First-principles data

Formula	Space group	Theory	Remark	Total energy with respect to the P63/m structure [meV atom⁻¹]
willemite-II silicon nitride	I-43d	SCAN	doubtful: it includes the strain energy of another functional's geometry	96.41